Calculated properties

orthorhombic MgIrAl in Cmcm, no. 63 by a learned potential, on a structure that the potential relaxed and DFT didn't -> volume by a learned potential, on a structure that it relaxed and DFT didn't 16.85 Å³ per atom, formation energy by a learned potential, on a structure that it relaxed and DFT didn't -0.530 eV per atom, energy above rivals by a learned potential, on a structure that it relaxed and DFT didn't 141 meV per atom
cubic Ca$_3$HgC in Pm$\bar{3}$m, no. 221 by a learned potential, on a structure that the potential relaxed and DFT didn't -> volume by a learned potential, on a structure that it relaxed and DFT didn't 25.56 Å³ per atom, formation energy by a learned potential, on a structure that it relaxed and DFT didn't -0.073 eV per atom, energy above rivals by a learned potential, on a structure that it relaxed and DFT didn't 275 meV per atom
monoclinic LiHgB$_3$O$_6$ in P2$_1$/c, no. 14 by a learned potential, on a structure that the potential relaxed and DFT didn't -> volume by a learned potential, on a structure that it relaxed and DFT didn't 10.81 Å³ per atom, formation energy by a learned potential, on a structure that it relaxed and DFT didn't -2.210 eV per atom, energy above rivals by a learned potential, on a structure that it relaxed and DFT didn't 107 meV per atom
orthorhombic K$_4$In$_2$H in Cmmm, no. 65 by a learned potential, on a structure that the potential relaxed and DFT didn't -> volume by a learned potential, on a structure that it relaxed and DFT didn't 33.70 Å³ per atom, formation energy by a learned potential, on a structure that it relaxed and DFT didn't -0.084 eV per atom, energy above rivals by a learned potential, on a structure that it relaxed and DFT didn't 74 meV per atom